DFT results

| Compound | Space group | Case | Theory | Remark | me* [mₑ] |
|---|---|---|---|---|---|
| C2H6Zn | P2_1/c, monoclinic | at p = 3 GPa | r2SCAN+D3(BJ) | doubtful | 1.51 |
| C7H5NO5 | P-1 | +1.6% biaxial strain in the (100) plane | r2SCAN+D3(BJ) | doubtful | 3.69 |
| Li2HgGeS2Se2 | Fmm2 | +1% biaxial strain in the (001) plane | DFT-PBEsol | - | 0.16 |
| C5H8BrIN2OTe | P-1 | - | HSE06+D3(BJ) | doubtful | 4.26 |